Calculated properties

Task: estimate the DD-PBE0 on HSE06 geometries result for the Li_Al–C_N center in aluminum nitride (charge 0, spin 1/2, about Cs symmetry, nucleus: Al with 3 N at 1.84 to 2.01 Å, 1 C at 1.90 Å and 2 Al at 2.53 Å, 1.9 Å from the atom with the most spin) (remark: this charge is never the stable one; the isotropic part lacks core polarization).
Answer: isotropic component of the aluminum-27 hyperfine interaction -33.4 MHz and b(²⁷Al) = (A∥ − A_iso)/2 -0.61 MHz

Task: estimate the HSE06 result for the V_Al–Hf_Al center in α-alumina (charge -3, spin 1/2, about C1 symmetry, nucleus: Al with 6 O at 1.86 to 1.95 Å, part of the defect, 3.58 Å from the atom with the most spin) (remark: the isotropic part lacks core polarization).
Answer: isotropic component of the aluminum-27 hyperfine interaction 7.24 MHz and b(²⁷Al) = (A∥ − A_iso)/2 0.56 MHz